Calculated properties

Within r2SCAN+rVV10, BiBTeO5 (P1) is found to have a net moment of 0.00 μB per atom.
Within optB86b-vdW, tetragonal BrNaPbSe (P4/nmm) is found to have a net moment of 0.00 μB per atom.
tetragonal Mg3PS3Sc (P4/mmm) was studied in HSE06, where its net moment equals 0.00 μB per atom.
CdZnOF2 (C2) was studied in rev-vdW-DF2, where its net moment equals 0.00 μB per atom.
rhombohedral magnesium aluminum sulfide MgAl2S4 (R-3m) was studied in r2SCAN, where its net moment equals 0.00 μB per atom.
cubic Zr-Co-Bi compound ZrCoBi (F-43m) was studied in r2SCAN+rVV10, where its net moment equals 0.00 μB per atom.
tetragonal magnesium ruthenium germanide MgRuGe (P4/nmm) was studied in r2SCAN, where its net moment equals 0.00 μB per atom.
Within r2SCAN, cubic Nb-Ir-Sn compound NbIrSn (F-43m) is found to have a net moment of 0.00 μB per atom.
Within r2SCAN+rVV10, orthorhombic SiP2 (Pnma) is found to have a net moment of 0.00 μB per atom.
Within r2SCAN+rVV10, tetragonal Br2Cl2IK (I-42m) is found to have a net moment of 0.00 μB per atom.
orthorhombic Ba-La-In compound BaLaIn2 (Imm2) was studied in r2SCAN, where its net moment equals 0.00 μB per atom.
Within r2SCAN, orthorhombic calcium indium nitride Ca4In2N (Cmmm) is found to have a net moment of 0.00 μB per atom.
Within r2SCAN, orthorhombic Li-Ga compound LiGa2 (Imma) is found to have a net moment of 0.00 μB per atom.
Within r2SCAN+rVV10, BaSnTeS (P4/nmm) is found to have a net moment of 0.00 μB per atom.
TaO2(OCN) (P21) was studied in rev-vdW-DF2, where its net moment equals 0.00 μB per atom.
Within r2SCAN, LiCl3 (Pnma) is found to have a net moment of 0.00 μB per atom.
Within r2SCAN, monoclinic rubidium arsenide Rb5As4 (C2/m) is found to have a net moment of 0.00 μB per atom.
Within r2SCAN, cubic AgPo2 (Pa-3) is found to have a net moment of 0.00 μB per atom.
rock-salt NTh (Fm-3m) was studied in r2SCAN, where its net moment equals 0.00 μB per atom.
orthorhombic potassium gold sulfide KAuS5 (Ibam) was studied in r2SCAN+rVV10, where its net moment equals 0.00 μB per atom.
Within r2SCAN+rVV10, tetragonal Ba3S4Te3Zr2 (I4/mmm) is found to have a net moment of 0.00 μB per atom.
Within r2SCAN, tetragonal indium aluminum tungsten oxide InAlWO6 (P42nm) is found to have a net moment of 0.00 μB per atom.
orthorhombic uranium tungsten boride UWB2 (Pnma) was studied in r2SCAN, where its net moment equals 0.00 μB per atom.
ZrRhPb (P-62m) was studied in r2SCAN+rVV10, where its net moment equals 0.00 μB per atom.
trigonal copper magnesium tantalum oxide CuMg2TaO5 (P31m) was studied in r2SCAN, where its net moment equals 0.00 μB per atom.
vacancy-ordered double perovskite Rb2HfBr6 (Fm-3m) was studied in r2SCAN+rVV10, where its net moment equals 0.00 μB per atom.
Within r2SCAN, orthorhombic rhenium ruthenium boride Re2RuB (Cmc21) is found to have a net moment of 0.00 μB per atom.
tetragonal praseodymium rhodium arsenide PrRhAs (I41md) was studied in r2SCAN (remark: 4f moments left out), where its net moment equals 0.00 μB per atom.
orthorhombic potassium niobium tungsten oxide KNbWO6 (Ima2) was studied in HSE06, where its net moment equals 0.00 μB per atom.
Within r2SCAN+rVV10, Nb8Pd (Fmmm) is found to have a net moment of 0.00 μB per atom.
LiPdH (Pmmm) was studied in r2SCAN, where its net moment equals 0.00 μB per atom.
Within r2SCAN, monoclinic sodium niobium nitride NaNbN2 (P2/c) is found to have a net moment of 0.00 μB per atom.